{"formula": "Co(0001) (clean surface)", "case": "surface Co atom (bonded to 9 Co, and to N of the adsorbate; 0.2 Å above the adsorbate-free surface's top heavy atom; one of 2 alike) beside intact adsorbed N2O, 1.19 nm⁻² coverage", "xc": "r2SCAN+rVV10", "remark": "at best metastable, as a reacted form is lower", "shortest bond length Co-Co [Å]": 2.46, "longest bond length Co-Co [Å]": 2.54, "bond length Co-N (to the adsorbate) [Å]": 1.92}